{"formula": "MnGa3", "sg": "P4_2/mnm", "case": "(100) facet, film thickness 6.2 Å", "xc": "HSE", "magnetic moment per atom [μB per atom]": 0.82}
{"formula": "SrZrPI", "sg": "R3m", "case": "(11-20) facet, film thickness 4.0 Å", "xc": "HSE12", "EA [eV]": 2.41}